hybrid DFT (HSE06) run on Ce3UB3C5 [Pmm2] (remark: doubtful: it includes the strain energy of another functional's geometry) finished: ΔE_mix vs. Pmm2 U4B3C5 and Pmm2 Ce4B3C5 = 11.76 meV per atom